DFT results

Task: estimate the r2SCAN+rVV10 result for charge-compensated Mn-doped tetragonal Hf0.5Zr0.5O2 (P42/nmc) with Mn on 6.25% of cation sites and vacancies on 3.12% of O sites (stress-free, one quasi-random Hf15Zr15Mn2O62 cell).
Answer: effective coordination number around Mn 5.2, mean bond distance of Mn to its bonded neighbours 2.129 Å, effective coordination number around Hf 6.5, mean bond distance of Hf to its bonded neighbours 2.130 Å, effective coordination number around Zr 6.8 and mean bond distance of Zr to its bonded neighbours 2.157 Å

Task: estimate the CCSD(T)//ωB97X-D3(BJ) result for Br atom elimination from CClBr upon gas-phase electron capture to leave the CCl⁻ anion (remark: not checked against measurements).
Answer: thermochemical threshold at 0 K 1.42 eV

Q: What does r2SCAN+rVV10 give for a Mo atom (bonded to 6 C) of intact adsorbed Mo(CO)6 on hydroxylated (-111) face of monoclinic-phase ZrO2 bearing 4.5 bridging OH groups per square nanometer (coverage 0.75 per nm²)?
A: The shortest Mo–C bond length is 2.02 Å, the d_max(Mo–C) is 2.07 Å and the vertical distance above the highest heavy atom of the adsorbate-free surface is 3.4 Å.

Q: What does transition-state theory on r2SCAN+rVV10 give for the reaction O-Si(nPr)Cl2* + H2O → O-Si(nPr)Cl(OH)* + HCl (co-reactant's ligand exchange; following O-H* + Si(nPr)Cl3 → O-Si(nPr)Cl2* + HCl; the grafted Si is bonded to one O of the surface) on a-SiO2 surface, OH coverage 4.1 nm⁻² (1.45 nm² cell) (remark: this method missed its lab check on barriers; a lower path may exist; one patch of a glass that a learned potential made)?
A: The log10 r (r in s⁻¹ per free site), from the gas phase at 1 Torr and 100 °C is -3.0, the log10 r (r in s⁻¹ per free site), from the gas phase at 1 Torr and 200 °C is -2.1, the log10 r (r in s⁻¹ per free site), from the gas phase at 1 Torr and 300 °C is -1.5, the log10 r (r in s⁻¹ per free site), from the gas phase at 1 Torr and 400 °C is -1.1, the log10 of the rate constant in s⁻¹ from the adsorbed state at 100 °C is 0.8 and the log10 of the rate constant in s⁻¹ from the adsorbed state at 200 °C is 3.1.

Q: What does ωB97M-V//ωB97X-D3(BJ) give for the gas-phase dissociative electron attachment e⁻ + GaMe2(OtBu) → GaMe2⁻ + OtBu (remark: not checked against measurements)?
A: The thermochemical threshold at 0 K is 3.13 eV.

Task: estimate the rev-vdW-DF2 result for the dissociation of adsorbed CH3OH into adsorbed CH3 and OH on the Si-terminated (112) surface of tetragonal WSi2 (remark: not checked against measurements).
Answer: reaction energy with each species adsorbed separately -2.29 eV

Q: What does DFT (LDA) give for anatase TiO2 co-doped with 1 Nd and 1 Ta on Ti sites per 8 formula units (lowest arrangement found, stress-free, space group P1, the ideal anatase cell's axes a ≤ b) (remark: the same calculation in r2SCAN+rVV10 missed its lab check; the cell is polar, so this may be a frozen ferroelectric's response)?
A: The a-axis soft-mode frequency is 245 cm^-1, the soft-mode frequency (E ∥ b) is 76 cm^-1, the c-axis soft-mode frequency is 366 cm^-1, the Δε_soft/ε_ion along a is 0.11, the soft-mode fraction of the ionic dielectric constant along b is 0.47 and the fraction of the c-axis ionic permittivity due to the soft mode is 0.21.

Task: estimate the DFT-HSE06 result for near-interfacial V_O in an amorphous HfO2/InGa3Zn2O8 bilayer, both layers amorphous (4.1 Å into the amorphous InGa3Zn2O8 from interface 1, at a site bonded to 1 Ga + 2 In) (remark: one site in one model).
Answer: net spin polarization N↑ − N↓ in charge state +2 0.00 μ_B and smallest Ga-In spacing across the vacancy for defect charge +2 3.80 Å